Computed values

gas-phase dissociative ionization MoO$_2$Cl$_2$(thf) + e⁻ → MoO$_2$Cl$_2$⁺ + C4H8O + 2 e⁻, thf: tetrahydrofuran / ωB97M-V//ωB97X-D3(BJ) (remark: not checked against measurements) / E$_{th}$ (thermochemical, 0 K): 12.25 eV
the gas-phase dissociative ionization e⁻ + Hnacnac → CH3NC(CH3)CHCCH3 + NHMe⁺ (rearranged) + 2 e⁻, parent molecule: N,N'-dimethyl-2,4-pentanediimine (enamine) / CCSD(T)//ωB97X-D3(BJ) / E$_{th}$ (thermochemical, 0 K): 10.34 eV
the gas-phase dissociative ionization e⁻ + LaCl2(OEt) → LaCl(OEt) + Cl⁺ + 2 e⁻ / PBE0-D3(BJ)//ωB97X-D3(BJ) (remark: not checked against measurements) / E$_{th}$ (thermochemical, 0 K): 18.19 eV
gas-phase ion-pair formation e⁻ + WCl5(NMe3) → WCl4(NMe3)⁺ + Cl⁻ + e⁻ / PBE0-D3(BJ)//ωB97X-D3(BJ) (remark: not checked against measurements) / E$_{th}$ (thermochemical, 0 K): 6.36 eV
the gas-phase ion-pair formation e⁻ + AsH2(hmds) → AsH2⁻ + hmds⁺ (rearranged) + e⁻, hmds: bis(trimethylsilyl)amido / ωB97M-V//ωB97X-D3(BJ) (remark: not checked against measurements) / E$_{th}$ (thermochemical, 0 K): 7.28 eV
electron-impact dissociative ionization of gaseous Pd(NH₂)(hfac) to neutral Pd(NH₂) and a rearranged hfac⁺ cation, with 2 electrons leaving, hfac: hexafluoroacetylacetonato / B2GP-PLYP-D3(BJ)//ωB97X-D3(BJ) (remark: not checked against measurements) / E$_{th}$ (thermochemical, 0 K): 13.42 eV
gas-phase ion-pair formation e⁻ + S(NEt2)2 → S(NEt2)⁻ + NEt2⁺ (rearranged) + e⁻ / ωB97M-V//ωB97X-D3(BJ) (remark: not checked against measurements) / E$_{th}$ (thermochemical, 0 K): 5.85 eV
gas-phase dissociative electron attachment e⁻ + PH2(hmds) → PH(hmds)⁻ + H, hmds: bis(trimethylsilyl)amido / ωB97M-V//ωB97X-D3(BJ) (remark: not checked against measurements) / E$_{th}$ (thermochemical, 0 K): 2.01 eV
the gas-phase dissociative ionization e⁻ + MnCp(OH) → Mn(OH)⁺ + Cp + 2 e⁻ / CCSD(T)//ωB97X-D3(BJ) (remark: not checked against measurements) / E$_{th}$ (thermochemical, 0 K): 10.92 eV
gas-phase dissociative electron attachment e⁻ + Y(NEtMe)2(OH) → Y(NEtMe)(OH) + NEtMe⁻ / B2GP-PLYP-D3(BJ)//ωB97X-D3(BJ) (remark: not checked against measurements) / E$_{th}$ (thermochemical, 0 K): 2.97 eV
gas-phase dissociative ionization e⁻ + Co(CO)2(NO)(SMe2) → Co(CO)2(NO) + Me2S⁺ + 2 e⁻ / PBE0-D3(BJ)//ωB97X-D3(BJ) (remark: not checked against measurements) / E$_{th}$ (thermochemical, 0 K): 9.60 eV
gas-phase dissociative electron attachment e⁻ + RhCp(CO)(thf) → Rh(CO)(thf) + Cp⁻, thf: tetrahydrofuran / B2GP-PLYP-D3(BJ)//ωB97X-D3(BJ) (remark: not checked against measurements) / E$_{th}$ (thermochemical, 0 K): 1.24 eV
gas-phase ion-pair formation e⁻ + Ge(dmae)2 → Ge(dmae)⁺ + dmae⁻ + e⁻, dmae: 2-dimethylaminoethoxo / r2SCAN-D4//ωB97X-D3(BJ) (remark: not checked against measurements) / E$_{th}$ (thermochemical, 0 K): 7.60 eV
the gas-phase dissociative electron attachment e⁻ + Pt(CO)2(NMe3) → Pt(CO)2⁻ + NMe3 / r2SCAN-D4//ωB97X-D3(BJ) (remark: not checked against measurements) / E$_{th}$ (thermochemical, 0 K): -0.41 eV
gas-phase dissociative electron attachment e⁻ + YCl2(OtBu) → YCl2⁻ + OtBu / CCSD(T)//ωB97X-D3(BJ) (remark: not checked against measurements) / E$_{th}$ (thermochemical, 0 K): 3.67 eV
the gas-phase ion-pair formation e⁻ + Fe(CO)3(NH3) → Fe(CO)3⁻ + NH3⁺ + e⁻ / CCSD(T)//ωB97X-D3(BJ) (remark: not checked against measurements; some of this molecule's thresholds have a large triples correction; spin-contaminated; a ground state's spin is unsure) / E$_{th}$ (thermochemical, 0 K): 9.80 eV
the gas-phase ion-pair formation e⁻ + BMe2(CH2SiMe3) → BMe2⁺ + CH2SiMe3⁻ + e⁻ / B2GP-PLYP-D3(BJ)//ωB97X-D3(BJ) (remark: not checked against measurements) / E$_{th}$ (thermochemical, 0 K): 9.64 eV
gas-phase dissociative ionization e⁻ + RuH(hfac)(CO)2 → RuH(hfac)(CO)⁺ + CO + 2 e⁻, hfac: hexafluoroacetylacetonato / B2GP-PLYP-D3(BJ)//ωB97X-D3(BJ) (remark: not checked against measurements) / E$_{th}$ (thermochemical, 0 K): 11.26 eV
gas-phase dissociative electron attachment e⁻ + LaCp2(SiH3) → LaCp2⁻ + SiH3 / ωB97M-V//ωB97X-D3(BJ) (remark: not checked against measurements; a ground state's spin is unsure; spin-contaminated) / E$_{th}$ (thermochemical, 0 K): 2.31 eV
gas-phase ion-pair formation e⁻ + BMe2(OtBu) → BMe(OtBu)⁺ + CH3⁻ + e⁻ / CCSD(T)//ωB97X-D3(BJ) (remark: not checked against measurements) / E$_{th}$ (thermochemical, 0 K): 9.47 eV
gas-phase dissociative ionization e⁻ + MnCp(CO)2(PF3) → MnCp(CO)(PF3) + CO⁺ + 2 e⁻ / PBE0-D3(BJ)//ωB97X-D3(BJ) (remark: not checked against measurements; the double hybrid and the other functionals disagree; a ground state's spin is unsure) / E$_{th}$ (thermochemical, 0 K): 16.12 eV
the gas-phase ion-pair formation e⁻ + VH(NHMe)3 → VH(NHMe)2⁻ + NHMe⁺ (rearranged) + e⁻ / r2SCAN-D4//ωB97X-D3(BJ) (remark: not checked against measurements) / E$_{th}$ (thermochemical, 0 K): 8.87 eV
gas-phase ion-pair formation e⁻ + MoO2Cl(NMe2) → MoO2Cl⁻ + NMe2⁺ (rearranged) + e⁻ / CCSD(T)//ωB97X-D3(BJ) (remark: not checked against measurements; some of this molecule's thresholds have a large triples correction; a ground state's spin is unsure) / E$_{th}$ (thermochemical, 0 K): 7.10 eV
gas-phase ion-pair formation e⁻ + InCl(NMe2)2 → InCl(NMe2)⁻ + NMe2⁺ (rearranged) + e⁻ / PBE0-D3(BJ)//ωB97X-D3(BJ) (remark: not checked against measurements) / E$_{th}$ (thermochemical, 0 K): 5.48 eV